Computed values

* BaHSeI (P63mc, hexagonal), on the lattice of BaHSI: MS-B86bl (remark: doubtful) harmonic average of the effective mass of holes over crystal directions 2.162 m0
* C3H6MoN2O6 (P21/m, monoclinic), at 4.5 GPa: rVV10 (remark: doubtful) harmonic average of the effective mass of holes over crystal directions 2.643 m0
* GaAl3P2Sb2 (Amm2, orthorhombic), -1% uniaxial strain along [001]: r²SCAN harmonic average of the effective mass of holes over crystal directions 0.237 m0, E(ε) − E(0) 0.586 meV atom⁻¹, axial stress under uniaxial loading (tensile positive) -0.758 GPa
* Al2PAs (Pmn21), +2.4% uniaxial strain along [010], other dimensions held: OFR2 harmonic average of the effective mass of holes over crystal directions 0.386 m0